formula & space group & system & method & remark & result \\
\hline
Ag_6 cluster supported on a WS2 monolayer & - & unreacted with the surface & DFT-PBEsol & the same calculation in r2SCAN+rVV10 missed its lab check; the flat form isn't level & energy of the heaped or upright form less the flat-lying form -0.25 eV \\
vacant O site near the interface of (001)-oriented monoclinic HfO2 on amorphous SiO2 & - & 5.9 Å into the monoclinic HfO2 from interface 1, total charge 0, reaction: among the atoms of the O vacancy + H2, a step that breaks Hf-H, Hf-H and Hf-H and forms Hf-H and Hf-H & DFT (r2SCAN) & one path at one site in one model; not checked against measurements & reaction energy (final less initial state) 0.11 eV \\
bare TiN(100) & - & reaction RuCp2 → C10H9Ru* + H* (by C-H scission, with the H going to the surface's N; RuCp2 = bis(cyclopentadienyl)ruthenium) at a full inhibitor layer of butylphosphonic acid (bound by BuPO3H2 → PC4H10O3* + ½ H2; 5.6 per nm²), 1.78 nm² cell, gas at 10 Pa & transition-state theory on r2SCAN+rVV10 & not checked against measurements; a surface atom is drawn up, over an unknown barrier; from a constrained structure, not a true saddle; its electronic state is in doubt; the final products' energy is unknown; with estimated vibrations & log10 of the net rate per site in s⁻¹, ignoring competing reactions (150 °C) -168.7; log10 of the net rate per site in s⁻¹, ignoring competing reactions (250 °C) -136.4; log10 of the net rate per site in s⁻¹, ignoring competing reactions (350 °C) -114.4 \\
4H-SiC & - & Ni substitutional on Si (Ni_{Si}), 4H polytype, hexagonal (h) Si site, charge -1, 3 unpaired electrons, no free-carrier scattering, 1e20 defects/cm³ & PBEsol (partly with r2SCAN force constants) + T-matrix and Boltzmann transport & the same calculation in r2SCAN missed its lab check on dopants that give free carriers; the defect's scattering is probably a little low; leaves out scattering by the defect's spin or reorientation; from a small supercell, whose images affect the defect strongly & mean phonon-defect scattering rate from the force-constant change alone (2 THz) 0.062 ns⁻¹; mean phonon-defect scattering rate from the force-constant change alone (3 THz) 0.33 ns⁻¹; mean phonon-defect scattering rate from the force-constant change alone (4 THz) 1.1 ns⁻¹; mean phonon-defect scattering rate from the force-constant change alone (6 THz) 11 ns⁻¹; mean phonon-defect scattering rate from the force-constant change alone (8 THz) 96 ns⁻¹; mean phonon-defect scattering rate from the force-constant change alone (12 THz) 76 ns⁻¹ \\
gaseous Ni(CO)2⁺ & - & doublet, cation of: dicarbonylnickel & ωB97X-D3(BJ) & - & Hirshfeld charge on the Ni atom 0.45 e; Hirshfeld charge on each carbonyl ligand 0.28 e; Hirshfeld spin population on the Ni atom 0.98; Hirshfeld spin population on each carbonyl ligand 0.01 \\
clean Cu(100) & - & ordered monolayer of the carboxylic acid C13H26O2 (R-COOH → RCOO* + ½ H2, R = dodecyl), 3.94 molecules per nm², 1 per cell & r2SCAN+rVV10 on rev-vdW-DF2 geometries & not checked against measurements & reaction energy per molecule (from the uncoated surface and the gas, negative if favourable) -2.19 eV; work function of the uncoated surface 4.66 eV \\
gas-phase reaction PH2(NEt2) → PH + HNEt2 & - & - & CCSD(T)//PBE0-D3(BJ) & not checked against measurements; the products need a change of spin & activation enthalpy at 298 K (one step) 209.8 kJ/mol \\
SiH3(ads) on Cl-precovered Mo(110) with an Cl areal density of 5.3 × 10^14 cm⁻² & - & 1.12 nm² cell & r2SCAN+rVV10//rev-vdW-DF2 & the same calculation in rev-vdW-DF2 missed its lab check on clean surfaces; the layer rearranges into a higher form than its reference, and a lower one may exist & formation energy (against SiH4(g) and H2(g)) -1.85 eV; change in adsorption energy from the clean surface (positive if weaker) 0.51 eV \\
T-phase (P42/nmc) ZrO2 (110) film with 6 layers of metal ions and vacuum on both sides & - & indexed on a 3.6 × 3.6 × 5.2 Å cell, with 2 × (O replaced by NH) on each face per 26 Å² cell & r2SCAN+rVV10 & not checked against measurements; it may have no barrier to the lower form; sensitive to the arrangement of H; only metastable & magnitude of the difference between its faces' vacuum levels 0.01 eV; change in ionisation energy from the bare film (from the bulk band edge, mean of both faces) -1.90 eV \\
Cu2O(111) (clean surface) & - & Cl atom (in Cl3Hf; bonded to Hf, and to Cu of the surface; one of 2 alike) of the adsorbed product of the step HfCl4 → HfCl3* + Cl*, coverage 0.81 per nm² & PBEsol ΔSCF on r2SCAN+rVV10 geometries & its lab check passed, but had no case like this; another termination may be more stable; the surface is metastable, as it has a lower form; the product may have lower forms; less sure, as electrons probably drifted into a level that the hole pulls down & core-level Cl 2p3/2 binding energy (from the vacuum level of the adsorbate-free surface, calibrated to one measured line) 204.20 eV \\
ZrN & Fm-3m & Mn substitutional on Zr (Mn_{Zr}) & optB86b-vdW on r2SCAN geometries & not checked against measurements & solution energy (against bulk Mn and bulk Zr) 3.42 eV \\
polar o-ZrO2 co-doped with cation-site Ta (12.5%) and anion-site N (6.25%) & - & stress-free, one quasi-random Zr28Ta4O60N4 cell & HSE06 on r2SCAN+rVV10 geometries & not checked against measurements & calculated band gap (counting any defect levels) 4.47 eV \\
SiOₓ glass (x = 1.5, simulated as Si44O66) & - & reaction Si-Si + NH3 → Si-NH2 + H-Si of one molecule with one Si-Si bond, at the bond with the lowest transition state found & PBE0-D3(BJ) on r2SCAN+rVV10 geometries & barely checked against measurements; the glass is a bond-switching model; probably about 0.2 eV too low, to judge by coupled cluster on molecules & activation barrier (from the molecule's lowest state beside the bond) 1.28 eV \\
Pt5AlP & P4/mmm & r2SCAN structure & hybrid DFT (HSE06) & - & mean Fermi velocity 9.44 ×10⁵ m/s \\
wz-AlN with a cation-site Gd concentration of 33.3% & - & (0001) film at -3% biaxial strain, one quasi-random Al32Gd16N48 cell, uniform polarization reversal through the layered hexagonal structure & DFT-PBEsol & not checked against measurements & switching barrier 457.4 meV per formula unit; energy of the reversed state relative to the start, with the dopants left in place 6.3 meV per formula unit \\
low-density amorphous InGaZnO4 (4.75 g/cm³) & - & O atom (bonded to 3 Ga at 1.88 to 2.04 Å), defect-free, quenched sample 7 & LAK on r2SCAN geometries & such values missed their lab check; a learned potential made the glass & quadrupole coupling C_Q of ¹⁷O 5.30 MHz \\
a-InGaZnO (In:Ga:Zn = 2:2:1) & - & 28 In atoms, defect-free, quenched sample 3 & LAK on r2SCAN geometries & such values missed their lab check, which had only other elements; a learned potential made the glass & mean size of the quadrupole coupling C_Q of ¹¹⁵In (over all) 199 MHz; mean size of the quadrupole coupling C_Q of ¹¹⁵In (over the 6 bonded to 5 O) 224 MHz; mean size of the quadrupole coupling C_Q of ¹¹⁵In (over the 21 bonded to 6 O) 185 MHz \\
Au_S in free-standing monolayer 1T-HfS2 & - & - & rev-vdW-DF2 & depends on the cell's size; not checked against measurements & formation energy when neutral (from fcc Au and α-S) 2.52 eV \\
adsorbed AsH3 on bare W(110) & - & coverage 0.88 per nm², intact & RPBE & at best metastable, as a reacted form is lower in r2SCAN+rVV10 & shortest bond from adsorbate As to surface W 2.64 Å \\
monoclinic (P21/c) Hf0.5Zr0.5O2 with Gd on 6.25% of the cation sites and F on 3.12% of the anion sites & - & stress-free, one quasi-random Hf15Zr15Gd2O62F2 cell & DFT (r2SCAN) & not checked against measurements & shortest edge of the pseudocubic cell 5.169 Å; middle edge of the pseudocubic cell 5.221 Å; longest edge of the pseudocubic cell 5.338 Å \\
SiF3CH3(ads) → SiF2CH3(ads) + F(ads) on Si-terminated NiSi2(111) & - & - & harmonic transition-state theory on RPBE//rev-vdW-DF2 & - & log10 of the backward rate constant in s⁻¹ (300 °C, per site at unit coverages) -2.6; log10 of the reaction probability per collision from the gas (300 °C) -17.6 \\
hcp Ru & P63/mmc & Al migration by the vacancy mechanism, path: the lowest for long-range travel, on Ru's site, paired with a vacancy of Ru & RPBE & - & migration barrier 1.96 eV \\
Cl_O in amorphous In-Zn oxide (In:Zn = 1:2) & - & at an O site originally bonded to Zn at 1.96 Å, Zn at 2.03 Å, In at 2.06 Å, In at 2.46 Å & DD-PBE0 & a learned potential made the glass; not checked against measurements; one site in one model; a lower form of another sort isn't counted & reaction energy of filling the O vacancy (negative if favourable) (from ½Cl2, charge 0 when empty and +1 when filled, Fermi level at the conduction band minimum) -1.04 eV; reaction energy of filling the O vacancy (negative if favourable) (from ½Cl2, charge +2 when empty and +1 when filled, Fermi level at the conduction band minimum) -3.58 eV \\
amorphous In-Ga-Zn oxide (In:Ga:Zn = 2:1:2) & - & O atom (bonded to 3 In; 3.14 Å from the defect) at an O vacancy (charge 0; the missing O was bonded to 1 In, 1 Ga and 2 Zn; nearest metals Zn at 1.5 Å, Ga at 1.7 Å, In at 1.9 Å, Zn at 2.6 Å and Zn at 3.6 Å) & DFT (r2SCAN) & such values missed their lab check; a learned potential made the glass; the sign means little, as η is near 1 & quadrupole coupling C_Q of ¹⁷O -3.35 MHz; field-gradient asymmetry η 0.94 \\